Calculated properties

When ZnCoMn2O4 [No. 121] is calculated with r2SCAN+U, the modulus of rigidity (G) is 31 GPa and the modulus of elasticity in tension is 86 GPa. When ScZrMn2Si2 [No. 14] is calculated with DFT-r2SCAN, the modulus of rigidity (G) is 86 GPa and the modulus of elasticity in tension is 204 GPa. When As2O3F4 [No. 15] is calculated with DFT-r2SCAN, the modulus of rigidity (G) is 16 GPa and the modulus of elasticity in tension is 38 GPa. We ran DFT-r2SCAN on ZrSi3 [No. 63] and found that its modulus of rigidity (G) is 93 GPa and its modulus of elasticity in tension is 223 GPa.